When an antimony–phosphorus defect pair (Sb_Si–P_Ge) in zincblende Si₀.₅Ge₀.₅ (an ordered alloy, in its lowest form at each charge) is calculated with HSE06 (remark: not checked against measurements), the change in defect formation energy at -1.5% volumetric strain under hydrostatic deformation, charge state +1, Fermi level at the VBM is 78 meV, the change in defect formation energy at +1.5% volumetric strain under hydrostatic deformation, charge state +1, Fermi level at the VBM is -77 meV, the E_f(ε) − E_f(0) for charge state q = +1 with EF at the VBM, biaxial strain ε = -2% in the (001) plane, most favorable orientation is 204 meV, the E_f(ε) − E_f(0) for charge state q = +1 with EF at the VBM, biaxial strain ε = +2% in the (001) plane, most favorable orientation is 11 meV, the change in defect formation energy at -1% strain under uniaxial stress along [110] for charge state +1, most favorable orientation, Fermi level at the VBM is 72 meV and the change in defect formation energy at +1% strain under uniaxial stress along [110] for charge state +1, most favorable orientation, Fermi level at the VBM is -28 meV.

We ran HSE06 on Mg on Ge's site in diamond-cubic Ge (Fd-3m) (in its lowest form at each charge) and found that its change in defect formation energy at -1.5% volumetric strain under hydrostatic deformation, charge state -2, Fermi level at the VBM is 84 meV, its change in defect formation energy at +1.5% volumetric strain under hydrostatic deformation, charge state -2, Fermi level at the VBM is -85 meV, its E_f(ε) − E_f(0) for charge state q = -2 with EF at the VBM, biaxial strain ε = -2% in the (001) plane, most favorable orientation is -72 meV, its E_f(ε) − E_f(0) for charge state q = -2 with EF at the VBM, biaxial strain ε = +2% in the (001) plane, most favorable orientation is -520 meV, its change in defect formation energy at -1% strain under uniaxial stress along [110] for charge state -2, most favorable orientation, Fermi level at the VBM is -103 meV and its change in defect formation energy at +1% strain under uniaxial stress along [110] for charge state -2, most favorable orientation, Fermi level at the VBM is -126 meV.

When a silicon-on-molybdenum antisite defect in alpha-molybdenum disilicide is calculated with PBEsol (remark: not checked against measurements), the ΔE^f (hydrostatic, ΔV/V0 = -1.5%) is 72 meV, the ΔE^f (hydrostatic, ΔV/V0 = +1.5%) is -84 meV, the change in defect formation energy at +2% biaxial strain in the (001) plane is -464 meV, the ΔEf at -1% strain under uniaxial stress along [100] is 43 meV and the ΔEf at +1% strain under uniaxial stress along [100] is -84 meV.

When nitrogen at an interstitial site in cubic diamond (carbon) (in its lowest form at each charge) is calculated with HSE06, the change in defect formation energy at -1.5% volumetric strain under hydrostatic deformation, charge state -1, Fermi level at the VBM is 440 meV, the change in defect formation energy at +1.5% volumetric strain under hydrostatic deformation, charge state -1, Fermi level at the VBM is -429 meV, the E_f(ε) − E_f(0) for charge state q = -1 with EF at the VBM, biaxial strain ε = -2% in the (001) plane, most favorable orientation is -7 meV, the E_f(ε) − E_f(0) for charge state q = -1 with EF at the VBM, biaxial strain ε = +2% in the (001) plane, most favorable orientation is -1674 meV, the change in defect formation energy at -1% strain under uniaxial stress along [110] for charge state -1, most favorable orientation, Fermi level at the VBM is -44 meV and the change in defect formation energy at +1% strain under uniaxial stress along [110] for charge state -1, most favorable orientation, Fermi level at the VBM is -424 meV.

When Y on Si's site in diamond cubic Si (Fd-3m) (in its lowest form at each charge) is calculated with HSE06, the change in defect formation energy at -1.5% volumetric strain under hydrostatic deformation, charge state -1, Fermi level at the VBM is 84 meV, the change in defect formation energy at +1.5% volumetric strain under hydrostatic deformation, charge state -1, Fermi level at the VBM is -90 meV, the E_f(ε) − E_f(0) for charge state q = -1 with EF at the VBM, biaxial strain ε = -2% in the (001) plane, most favorable orientation is -16 meV, the E_f(ε) − E_f(0) for charge state q = -1 with EF at the VBM, biaxial strain ε = +2% in the (001) plane, most favorable orientation is -376 meV, the change in defect formation energy at -1% strain under uniaxial stress along [110] for charge state -1, most favorable orientation, Fermi level at the VBM is -60 meV and the change in defect formation energy at +1% strain under uniaxial stress along [110] for charge state -1, most favorable orientation, Fermi level at the VBM is -93 meV.

When a vacancy of Si in 3C-SiC (F-43m) (in its lowest form at each charge) is calculated with HSE06 (remark: not checked against measurements), the change in defect formation energy at -1.5% volumetric strain under hydrostatic deformation, charge state -1, Fermi level at the VBM is 48 meV, the change in defect formation energy at +1.5% volumetric strain under hydrostatic deformation, charge state -1, Fermi level at the VBM is -61 meV, the E_f(ε) − E_f(0) for charge state q = -1 with EF at the VBM, biaxial strain ε = -2% in the (001) plane, most favorable orientation is -56 meV, the E_f(ε) − E_f(0) for charge state q = -1 with EF at the VBM, biaxial strain ε = +2% in the (001) plane, most favorable orientation is -303 meV, the change in defect formation energy at -1% strain under uniaxial stress along [110] for charge state -1, most favorable orientation, Fermi level at the VBM is -53 meV and the change in defect formation energy at +1% strain under uniaxial stress along [110] for charge state -1, most favorable orientation, Fermi level at the VBM is -74 meV.

When As on N's site next to As on N's site in wurtzite GaN (P63mc) (in its lowest form at each charge) is calculated with HSE06 (remark: not checked against measurements), the change in defect formation energy at -1.5% volumetric strain under hydrostatic deformation, charge state +1, Fermi level at the VBM is 628 meV, the change in defect formation energy at +1.5% volumetric strain under hydrostatic deformation, charge state +1, Fermi level at the VBM is -612 meV, the strain-induced shift in formation energy under -2% in-plane biaxial strain on (001), q = +1, EF = E_VBM is 1148 meV, the strain-induced shift in formation energy under +2% in-plane biaxial strain on (001), q = +1, EF = E_VBM is -981 meV, the change in defect formation energy at -1% strain under uniaxial stress along [100] for charge state +1, most favorable orientation, Fermi level at the VBM is 138 meV and the change in defect formation energy at +1% strain under uniaxial stress along [100] for charge state +1, most favorable orientation, Fermi level at the VBM is -202 meV.

We ran HSE06 on vanadium incorporated on the gallium sublattice in IGZO (P2/m, #10) (with its cations ordered, in its lowest form at each charge) (remark: the supercell may bias an open shell's anisotropy; not checked against measurements) and found that its change in defect formation energy at -1.5% volumetric strain under hydrostatic deformation, charge state +1, Fermi level at the VBM is 43 meV, its change in defect formation energy at +1.5% volumetric strain under hydrostatic deformation, charge state +1, Fermi level at the VBM is -40 meV, its strain-induced shift in formation energy under -2% in-plane biaxial strain on (001), q = +1, EF = E_VBM is -141 meV, its strain-induced shift in formation energy under +2% in-plane biaxial strain on (001), q = +1, EF = E_VBM is 146 meV, its formation energy change ΔE_form at the VBM for defect charge +1 (uniaxial stress ∥ [100], -1% strain) is -14 meV and its formation energy change ΔE_form at the VBM for defect charge +1 (uniaxial stress ∥ [100], +1% strain) is 12 meV.

We ran HSE06 on platinum incorporated on the aluminum sublattice in aluminum nitride (in its lowest form at each charge) (remark: a doubtful electronic state; not checked against measurements) and found that its change in defect formation energy at -1.5% volumetric strain under hydrostatic deformation, charge state -1, Fermi level at the VBM is 175 meV, its change in defect formation energy at +1.5% volumetric strain under hydrostatic deformation, charge state -1, Fermi level at the VBM is -172 meV, its strain-induced shift in formation energy under +2% in-plane biaxial strain on (001), q = -1, EF = E_VBM is -555 meV, its change in defect formation energy at -1% strain under uniaxial stress along [100] for charge state -1, most favorable orientation, Fermi level at the VBM is 62 meV and its change in defect formation energy at +1% strain under uniaxial stress along [100] for charge state -1, most favorable orientation, Fermi level at the VBM is -136 meV.

When interstitial O in alpha-quartz SiO2 (P3221) (in its lowest form at each charge) is calculated with HSE06 (remark: the supercell may bias an open shell's anisotropy; not checked against measurements), the change in defect formation energy at -1.5% volumetric strain under hydrostatic deformation, charge state -1, Fermi level at the VBM is 26 meV, the change in defect formation energy at +1.5% volumetric strain under hydrostatic deformation, charge state -1, Fermi level at the VBM is -25 meV, the strain-induced shift in formation energy under -2% in-plane biaxial strain on (001), q = -1, EF = E_VBM is 53 meV, the change in defect formation energy at -1% strain under uniaxial stress along [100] for charge state -1, most favorable orientation, Fermi level at the VBM is -11 meV and the change in defect formation energy at +1% strain under uniaxial stress along [100] for charge state -1, most favorable orientation, Fermi level at the VBM is -51 meV.

We ran HSE06 on Al on Hf's site next to interstitial Li in monoclinic HfO2 (P21/c) (in its lowest form at each charge) (remark: the supercell may bias an open shell's anisotropy; not checked against measurements) and found that its change in defect formation energy at -1.5% volumetric strain under hydrostatic deformation, charge state +1, Fermi level at the VBM is -32 meV, its change in defect formation energy at +1.5% volumetric strain under hydrostatic deformation, charge state +1, Fermi level at the VBM is 12 meV, its strain-induced shift in formation energy under -2% in-plane biaxial strain on (001), q = +1, EF = E_VBM is -310 meV, its strain-induced shift in formation energy under +2% in-plane biaxial strain on (001), q = +1, EF = E_VBM is 168 meV, its formation energy change ΔE_form at the VBM for defect charge +1 (uniaxial stress ∥ [100], -1% strain) is -58 meV and its formation energy change ΔE_form at the VBM for defect charge +1 (uniaxial stress ∥ [100], +1% strain) is 52 meV.

When a fluorine–chlorine defect pair (F_O–Cl_O) in baddeleyite (zirconium oxide) (in its lowest form at each charge) is calculated with HSE06 (remark: the supercell may bias an open shell's anisotropy; not checked against measurements), the change in defect formation energy at -1.5% volumetric strain under hydrostatic deformation, charge state +1, Fermi level at the VBM is 89 meV, the change in defect formation energy at +1.5% volumetric strain under hydrostatic deformation, charge state +1, Fermi level at the VBM is -135 meV, the strain-induced shift in formation energy under -2% in-plane biaxial strain on (001), q = +1, EF = E_VBM is 412 meV, the strain-induced shift in formation energy under +2% in-plane biaxial strain on (001), q = +1, EF = E_VBM is -416 meV, the formation energy change ΔE_form at the VBM for defect charge +1 (uniaxial stress ∥ [100], -1% strain) is -11 meV and the formation energy change ΔE_form at the VBM for defect charge +1 (uniaxial stress ∥ [100], +1% strain) is -5 meV.